First-principles data

When ordered PtTa0.75Nb0.25 (I4/mmm) is calculated with DFT-HSE06, the lowest ω_opt(Γ) (< 0 if imaginary) is 76.52 1/cm.
We ran rev-vdW-DF2 on 1T-HfS2 (P-3m1) (-4.5% uniaxial strain along [11-20]) and found that its lowest ω_opt(Γ) (< 0 if imaginary) is 144.7 1/cm, its Tr(κ_L)/3 at 300 K is 13.46 W m⁻¹ K⁻¹ and its isotopically pure lattice thermal conductivity κ_pure at 300 K, averaged over x, y and z is 13.56 W m⁻¹ K⁻¹.
When Ga3AlNAs3 (Pm) is calculated with GFN1-xTB (tight binding), the lowest ω_opt(Γ) (< 0 if imaginary) is 57.48 1/cm.
When ordered Ge0.625Si0.375 (P-43m) is calculated with DFT-PBEsol, the lowest ω_opt(Γ) (< 0 if imaginary) is 82.09 1/cm.
We ran DFT-r2SCAN on Pb2MgSSe2 (P-3m1) and found that its lowest ω_opt(Γ) (< 0 if imaginary) is 45.25 1/cm, its Tr(κ_L)/3 at 300 K is 1.123 W m⁻¹ K⁻¹, its in-plane (⊥ c) lattice thermal conductivity at 300 K is 1.073 W m⁻¹ K⁻¹, its lattice thermal conductivity parallel to c (300 K) is 1.223 W m⁻¹ K⁻¹ and its isotopically pure lattice thermal conductivity κ_pure at 300 K, averaged over x, y and z is 1.125 W m⁻¹ K⁻¹.
We ran DFT-HSE06 on SnAuPd4 (C2/m) (uniaxial strain ε = +0.75% along [001]) and found that its lowest ω_opt(Γ) (< 0 if imaginary) is 94.38 1/cm.
We ran PET-OMAD-S (machine-learned potential) on NiPdGe (P4/nmm) (+1.5% isotropic strain within the (110) plane) and found that its lowest ω_opt(Γ) (< 0 if imaginary) is 80.49 1/cm.
We ran DFT-r2SCAN on Mg4SSe3 (I-42m) and found that its lowest ω_opt(Γ) (< 0 if imaginary) is 91.19 1/cm, its average ε_∞ is 4.131, its direction-averaged n(0) is 2.032 and its refractive index difference n_e − n_o is 0.001.